compound	symmetry	system	method	remark	result
Gd3Y13O24	P1	-	r2SCAN	-	shear elastic modulus 65 GPa; elastic modulus 169 GPa
Cd4CuO5	P21/c	-	r²SCAN+U	the magnetic order is undecided	largest atom-resolved magnetic moment 0.67 μB; Js 0.09 T; magnetic energy difference ΔE = E_other − EFM (lowest-energy other order) 0.0 meV per magnetic atom
ThScNi	Ima2	-	r2SCAN	-	magnetic moment per atom 0.00 μ_B/atom
AlFeMnTi	F-43m	double counting: fixed, bands: r2scan, kelvin: 600	r²SCAN+DMFT at 600 K with a fixed double counting, paramagnetic	-	paramagnetic DMFT band gap 0.0 eV; largest long-lived local moment of the paramagnet along a single axis from dynamical mean-field theory 1.73 μB; max. local √⟨m_z²⟩ (DMFT) 2.43 μB
TaSnCu2Te5	C2221	-	r²SCAN+rVV10	-	density ρ 6.67 g/cm³; energy relative to the most stable decomposition products 89 meV/atom; cohesion energy 3.82 eV atom⁻¹; DOS at the Fermi level 0.32 per eV per atom
NO2(201) surface	P21/m	-	r²SCAN+rVV10	-	specific surface energy 0.17 J/m^2
VCuAg2Te4	P-42m	-	r²SCAN+rVV10	-	shear elastic modulus 12 GPa; elastic modulus 30 GPa
NiTe(001) surface	P4/nmm	-	r²SCAN+rVV10	-	E_vac − EF 4.75 eV
SnInV6(021) surface	Pmma	-	r2SCAN	-	specific surface energy 1.85 J/m^2
VAl3O7	R3m	-	AFQMC on the volume (with the RPA's size correction)	-	volume from auxiliary-field quantum Monte Carlo 11.03 Å³ per atom; ΔV/V (AFQMC − DFT) 0.9 %; auxiliary-field QMC bulk modulus B 161 GPa
ordered Sn0.7Ge0.3	C2/m	-	r2SCAN	-	density ρ 5.55 g/cm³; energy relative to the most stable decomposition products 34 meV/atom; cohesion energy 3.41 eV atom⁻¹; DOS at the Fermi level 0.02 per eV per atom
RhCrP	P-62m	-	r2SCAN	-	largest atom-resolved magnetic moment 3.16 μB; Js 0.00 T; Fermi-level spin polarization magnitude 0.00 %; magnetic energy difference ΔE = E_other − EFM (lowest-energy other order) -70 meV per magnetic atom